compound & theory & remark & result \\
\hline
P-3m1 CaMg2As2(0001) on R-3m NaTmS2(0001) & r2SCAN+rVV10 with HSE06 band edges & 4f levels left out & VBO (CaMg2As2 − NaTmS2) 1.22 eV; CBO (CaMg2As2 − NaTmS2) -0.10 eV \\
orthorhombic AlInN2(100) [wurtzite (11-20)]/cubic SrF2(110) interface & r2SCAN+rVV10 with HSE06 band edges & - & VBO (AlInN2 − SrF2) 4.43 eV; CBO (AlInN2 − SrF2) -2.13 eV \\
cubic GaN(110)/pyrochlore La2Zr2O7(110) interface & r2SCAN+rVV10 with HSE06 band edges & - & VBO (GaN − La2Zr2O7) 0.91 eV; CBO (GaN − La2Zr2O7) -1.63 eV \\
P42/n Ag4SiO4(110) on P212121 Ag2SiO3(010) & r2SCAN+rVV10 with HSE06 band edges & - & VBO (Ag4SiO4 − Ag2SiO3) 0.43 eV; CBO (Ag4SiO4 − Ag2SiO3) 0.21 eV \\
I-42d ZnSnAs2(110) on I-42d CdSnAs2(110) & r2SCAN+rVV10 & not checked against measurements & VBO (ZnSnAs2 − CdSnAs2) 0.11 eV; CBO (ZnSnAs2 − CdSnAs2) 0.39 eV \\
P-4m2 InGaP2(001) [zincblende (100)] on I-42d ZnSnP2(100), fit 2 & r2SCAN+rVV10 with HSE06 band edges & not checked against measurements & VBO (InGaP2 − ZnSnP2) -0.04 eV; CBO (InGaP2 − ZnSnP2) 0.02 eV \\
orthorhombic GeSe(100)/trigonal Ag2BaS2(0001) interface & r2SCAN+rVV10 with HSE06 band edges & - & VBO (GeSe − Ag2BaS2) 0.45 eV; CBO (GeSe − Ag2BaS2) -0.20 eV \\
P-3m1 SnS2(0001) on Pnnm RuSb2(110) & r2SCAN+rVV10 with HSE06 band edges & - & VBO (SnS2 − RuSb2) -1.39 eV; CBO (SnS2 − RuSb2) 0.37 eV \\
InSe(0001) [P-6m2]/cubic BaZrO3(100) interface & r2SCAN+rVV10 with HSE06 band edges & - & VBO (InSe − BaZrO3) 0.64 eV; CBO (InSe − BaZrO3) -2.93 eV \\
trigonal SnSe2(0001)/monoclinic BiO2(111) interface & r2SCAN+rVV10 with HSE06 band edges & - & VBO (SnSe2 − BiO2) 0.93 eV; CBO (SnSe2 − BiO2) -0.11 eV \\
hexagonal K3Bi(10-11)/cubic MnO(100) interface & r2SCAN+rVV10 with HSE06 band edges & - & VBO (K3Bi − MnO) 1.55 eV; CBO (K3Bi − MnO) -1.29 eV \\
chalcopyrite CuAlTe2(001)/tetragonal CdSnAs2(100) interface, fit 2 & r2SCAN+rVV10 with HSE06 band edges & not checked against measurements & VBO (CuAlTe2 − CdSnAs2) 0.12 eV; CBO (CuAlTe2 − CdSnAs2) 2.04 eV \\